First-principles data

the gas-phase reaction Al(iPr-amd)(CH3)2 → Al(CH3)3 + CH3CH(CH3)NCNCH(CH3)CH3, iPr-amd: N,N'-diisopropylacetamidinate by rev-vdW-DF2//PBE0-D3(BJ) (remark: the same calculation in ωB97M-V missed its lab check on main-group barriers; the saddle lies below the separated products; a bond opens before this saddle, over an unknown barrier) → ΔH‡(298 K), single step 223.4 kJ/mol
Ge(OH)$_{3}$-NH$_{2}$ + HCl reaction in water (Ge–N cleavage, cluster model of an oxidized Ge nitride surface), extra explicit H2O: 3, etchant: 1 mol/L, preassociated, mechanism: associative by PBE0-D3(BJ)/SMD//B3LYP-D4 (remark: this method missed its lab check) → Gibbs free energy of activation ΔG‡ at 25 °C for the greatest climb from the reactants or any previously reached minimum (whether or not on the path) 37.6 kJ/mol, base-10 logarithm of the per-bond Eyring rate in s⁻¹ at 25 °C and a pre-associated etchant concentration of 1 mol L⁻¹ 6.2
one Zn atom on free-standing monolayer GaSe with one Se vacancy in the upper face by rev-vdW-DF2 on r²SCAN+rVV10 geometries (remark: the same calculation in r2SCAN+rVV10 missed its lab check; may not be converged; a lower state that displaces an atom of the sheet isn't counted) → maximum binding energy over all sites, relative to the free atom (positive = bound) 0.47 eV, energy of the lowest-energy site referenced to the adatom on the pristine sheet -0.35 eV
gas-phase reaction ZrCl(OH)3 → Zr(OH)3 + Cl by ωB97M(2)//PBE0-D3(BJ) (remark: not checked against measurements) → BDE at 298 K 493.6 kJ/mol
a-In–Ga–Zn–O with cation ratio In:Ga:Zn = 1:4:1, In atom (with a share of the trapped electrons; neighbours O at 2.18, 2.19, 2.23 and 2.34 Å; nearest metal Ga at 2.60 Å; 2.74 Å from the defect) at interstitial H (charge -1; as a hydroxyl; nearest metals Ga at 2.4 Å, Ga at 2.4 Å, Ga at 2.5 Å, In at 2.7 Å and In at 2.9 Å) by r²SCAN ΔSCF (remark: not checked against measurements; a learned potential made the glass; metals trap two of the electrons, and in HSE06 such forms are almost never as stable as charge +1; includes a lasting rearrangement of the glass; without the cell's charged background, about 0.2 eV higher per unit of positive charge) → ΔE$_{B}$(In 3d) with respect to the pristine-film In average -0.06 eV
α-quartz SiO2(0001) with 9.7 geminal silanols per nm², ordered monolayer of the aminosilane C6H17NSi (O-H* + R-SiMe2(NMe2) → O-SiMe2R* + HNMe2, R = ethyl), 3.25 molecules per nm², 2 per cell by rev-vdW-DF2 (remark: this kind of calculation missed its lab check) → adlayer thickness from the outermost atom of the uncoated surface to that of the adsorbates, disregarding hydrogen 4.1 angstrom
diamond-cubic Ge, S–N defect pair (S$_{\mathrm{Ge}}$–N$_{\mathrm{Ge}}$), at the measured lattice, charge +1, C3v symmetry, atom: the defect's S, with 3 Ge as neighbours by r2SCAN → maximum eigenvalue of the atom's 3×3 on-site Hessian block (all other atoms frozen) 7.52 eV/Å², second-largest eigenvalue of the single-atom Hessian (all other atoms frozen) 7.51 eV/Å², smallest eigenvalue of the on-site force-constant matrix with all other atoms held fixed 4.58 eV/Å²
zinc-blende InP, substitutional C impurity at the In site (C$_{\mathrm{In}}$), q = 0, 1 unpaired e⁻, off-site C by r²SCAN + T-matrix and Boltzmann transport (remark: this method missed its lab check; leaves out scattering by the defect's spin or reorientation) → lattice thermal conductivity κ$_{L}$ (300 K, 1e17 defects/cm³) 63.9 W/(m·K), phononic thermal conductivity at 300 K with 1 × 10¹⁸ defects per cubic centimeter 61.2 W/(m·K), lattice thermal conductivity at 300 K for a defect concentration of 1 × 10¹⁹ cm⁻³ 46.3 W/(m·K), κ$_{L}$ at 300 K with 1 × 10²⁰ defects/cm³ 21.5 W/(m·K), κ$_{L}$ at 300 K with 1 × 10²¹ defects/cm³ 8.73 W/(m·K)
rhombohedral LaAlO3 [R-3c], vacancy of La next to interstitial H, charge -2, atom: Al with 6 O at 1.87 to 1.94 Å, 3.2 Å from the defect by HSE06 ΔSCF on r²SCAN geometries (remark: such values missed their lab check, which had only other elements) → Al 2p XPS chemical shift relative to the defect-free host -0.24 eV
the 180° domain wall on (010) in polar orthorhombic (Pca21) HfO2, with the tetragonal pattern kept and the polar layers shifted by half a cell, strained across the polar axis by 0% along a and +3% along b by HSE06 on r²SCAN+rVV10 geometries (remark: not checked against measurements) → computed VBM–CBM gap (of a single domain, on the supercell's k-mesh) 6.04 eV, computed VBM–CBM gap (with the walls, on the supercell's k-mesh) 6.00 eV, valence-band edge shift with respect to the single domain 0.04 eV, conduction band minimum relative to that of a single domain 0.00 eV
beta-Ga$_{2}$O$_{3}$ [C2/m], substitutional Ag impurity at the Ga site (Ag$_{\mathrm{Ga}}$), most favourable atomic arrangement for each defect charge by HSE06 (remark: the supercell may bias an open shell's anisotropy; not checked against measurements) → thermodynamic transition level ε(0/-1) relative to the valence band maximum at a hydrostatic volumetric strain of -1.5% 2.343 eV, thermodynamic transition level ε(0/-1) relative to the valence band maximum at a hydrostatic volumetric strain of +1.5% 2.232 eV, ε(0/-1) − E$_{VBM}$ at -2% biaxial (001) strain 2.400 eV, ε(0/-1) − E$_{VBM}$ at +2% biaxial (001) strain 2.059 eV, (0/-1) charge transition level above the VBM at -1% strain under uniaxial stress along [100] 2.281 eV, (0/-1) charge transition level above the VBM at +1% strain under uniaxial stress along [100] 2.288 eV
the reaction NH3* → NH2* + H* on Mo(110) precovered with 10.7 F per nm², 1.12 nm² cell by harmonic transition-state theory on rev-vdW-DF2 (remark: this method missed its lab check on clean surfaces' barriers; the layer has a lower arrangement that the search missed; the barrier may be too high, as the path starts above the reactants' lowest state) → log10 of the forward rate constant in s⁻¹ at 200 °C 4.6, log10 of the forward rate constant in s⁻¹ at 300 °C 6.0, log10 of the forward rate constant in s⁻¹ at 400 °C 7.0, common logarithm of the rate constant of the back reaction in s⁻¹ per site, at 300 °C and unit coverages 1.5
gaseous ZrF2(NH2), name: amidodifluorozirconium by ωB97X-D3(BJ) → centre-to-ligand Zr–F distance 1.922 angstrom, zirconium–nitrogen distance 2.026 angstrom, F–Zr–F valence angle 125 deg, F-Zr-N bond angle 118 deg
the gas-phase dissociative electron attachment e⁻ + CFBr2I → CBr2I⁻ + F by r²SCAN-D4//ωB97X-D3(BJ) (remark: not checked against measurements) → 0 K thermochemical limit for the reaction 1.93 eV
Zn_Al near the a-Al$_{2}$O$_{3}$/a-InGaZn$_{4}$O$_{7}$ interface, d = 5.2 Å from interface 1 into a-Al$_{2}$O$_{3}$, local coordination 4 × O by r2SCAN (remark: one site in one model; shallow levels aren't counted) → stable charge state q at E$_{F}$ = E$_{V}$ (amorphous InGaZn$_{4}$O$_{7}$) 0.00 e, stable charge state at the CBM of amorphous InGaZn$_{4}$O$_{7}$ -1 e
W_3 on TiN(111):O, with O in all sites of the next N layer, most stable configuration found, no reaction with the surface by r²SCAN+rVV10 (remark: this method missed its lab check; rests on an intact structure that is metastable against reacting with the surface; an idealized termination) → E$_{b}$/n relative to isolated adatoms (positive = attractive) 0.65 eV, ΔE for detaching one adatom to infinite separation on the surface 1.56 eV, energy per atom above the bulk-metal reference 3.84 eV, per-atom atomization energy of the supported cluster, to free atoms and the bare surface 4.52 eV